formula & symmetry & case & theory & result \\
\hline
monoclinic Hf$_6$N$_5$ & C2/m, no. 12 & - & PBEsol & lowest zone-center optical phonon frequency (negative if imaginary) 125.5 cm-1 \\
CrCo2Ga & Fm-3m & Fe substituting for Cr, 1 in 8 & PBEsol & lattice constant a 5.642 Å; doped-site bond distance d$_{avg}$, averaged over the 8 nearest neighbours 2.441 Å; change in average atomic volume -0.047 % \\
orthorhombic Hf$_2$TiPt$_2$NiAl$_3$ & Amm2, no. 38 & - & BLYP & density of states within about 0.4 eV of the Fermi energy 0.538 states/eV per atom \\
Ag3Cu7 & P4mm & (110) surface, 7.7 Å film & HSE06 & calculated VBM–CBM gap 0.00 eV \\